[optB88-vdW] HfZrN2 in P-6m2, C substituting for N, 5.56% C: density of states N(E) averaged over approximately EF ± 0.4 eV = 0.255 states/eV per atom
[r2SCAN+SOC] ZrIr₃B₄ in P6₃/m, Hf-on-Zr substitution, 16.7% Hf: density of states N(E) averaged over approximately EF ± 0.4 eV = 0.275 states/eV per atom
[hybrid DFT (HSE06)] Y₃BiTe₂ in C2/m: density of states N(E) averaged over approximately EF ± 0.4 eV = 0.424 states/eV per atom
[BEEF-vdW] ZrNi₆Si₄ in P6̄m2, Al-on-Si substitution (6-fold site), 1 in 12: density of states N(E) averaged over approximately EF ± 0.4 eV = 0.528 states/eV per atom